{"compound": "bare m-HfO2(-111) surface", "system": "surface Hf atom (bonded to 6 O, and to Si of the adsorbate; 1.1 Å below the adsorbate-free surface's top heavy atom) beside the adsorbed product of the step SiCl3* → SiCl2* + Cl* (earlier: Si2Cl6 dissociates at its bond to SiCl3; SiCl3 = trichlorosilyl), at a coverage of 0.76/nm²", "method": "r2SCAN ΔSCF on r2SCAN+rVV10 geometries", "remark": "its lab check passed, but had no case like this; its calibration, in a metal, may not carry over; the product may have lower forms; less sure for a transition metal in a compound", "Hf 4f7/2 binding energy (referenced to the vacuum level of the adsorbate-free surface, calibrated to one measured line) [eV]": 21.56}